DFT results

r²SCAN predicts that hexagonal Mg$_{2}$PtAl$_{3}$ in P6$_{3}$/mmc, no. 194 has an abs. cross section per particle volume (small sphere in water, 400–700 nm) of 11 μm²/μm³ and an abs. cross section per particle volume (small sphere in water, 700–1350 nm) of 4.8 μm²/μm³.
r²SCAN predicts that tetragonal Mn$_{3}$B$_{2}$ in P4/mbm, no. 127 has a N(E$_{F}$) of 0.58 per eV per atom.
HSE predicts that monoclinic Ca$_{5}$Sn$_{2}$N$_{6}$ in C2/m, no. 12 has a calculated minimum direct energy gap of 2.37 eV, a calculated electronic band gap E$_{g}$ with SOC included of 2.37 eV and a calculated direct band gap with SOC of 2.37 eV.
r2SCAN+rVV10 gives monoclinic barium tetrachloroaluminate (BaAl$_{2}$Cl$_{8}$) in P2/c, no. 13 an elastic stiffness constant C$_{46}$ of 0.7 GPa.
r²SCAN predicts that rhombohedral Pd$_{3}$ZnSb$_{8}$ in R-3, no. 148 has a ΔE$_{f}$ of -0.22 eV per atom.
r2SCAN+U predicts that trigonal LuFePoO$_{6}$ in P-31c, no. 163 has an electron density-of-states effective mass of 0.65 m₀, an effective density of states for electrons at T = 300 K of 1.3e+19 cm⁻³, an energy of the next same-spin conduction band above the lowest conduction band of 0.09 eV, an effective mass of a hole (m*$_{h}$) of 9.7 m₀, a density of states effective mass of holes of 11 m₀ and an effective density of states in the valence band at 300 K of 9e+20 cm⁻³.
r²SCAN predicts that orthorhombic Ta$_{3}$Al in Cmcm, no. 63 has an atomic volume of 17.3 Å³ per atom.
r²SCAN predicts that orthorhombic Y$_{2}$In$_{3}$Ga$_{3}$ in Pmmm, no. 47 has an occupation n_4s per Ga atom of 1.2, an occupied Ga 4s band centre relative to E$_{F}$ of -5.92 eV, an occupation n_4p per Ga atom of 2.0 and an occupied Ga 4p band centre relative to E$_{F}$ of -2.97 eV.
r2SCAN+U predicts that Ca2TaWO6 in P21/c has a K/μ of 2.11, a speed of longitudinal sound waves of 6.28 km s⁻¹, a transverse wave speed c$_{T}$ of 3.39 km s⁻¹, an average speed of sound of 3.78 km s⁻¹, a Debye temperature (Θ$_{D}$) of 488 K and a minimal lattice thermal conductivity (k$_{min}$) of 1.4 W/m-K.
r²SCAN predicts that Mg2Zn2Ga7 in C2/m has an imaginary part of the interband dielectric function at 3 eV of 11 and an imaginary part of the interband dielectric function at 5 eV of 2.3.
r²SCAN predicts that orthorhombic RaSiO$_{3}$ in P2$_{1}$2$_{1}$2$_{1}$, no. 19 has a ΔE$_{f}$ of -3.17 eV per atom.
r2SCAN shifted to the HSE06 gap predicts that NaEuAsS4 in Ama2 has a calculated E$_{onset}$ − E$_{g}$ of 0.10 eV, a photon energy hν at the 10 per micron onset of direct absorption of 1.60 eV, a direct contribution to the absorption coefficient at 589 nm of 24 per μm and an ideal solar cell efficiency for a 0.5 μm thick absorber with direct absorption only of 24.2 %.